First-principles data

When monoclinic TaNbV<sub>2</sub>O<sub>10</sub> [Pm, no. 6] (+2% axial strain along [010] at fixed cross-section) is calculated with revPBE, the computed band gap is 1.39 eV.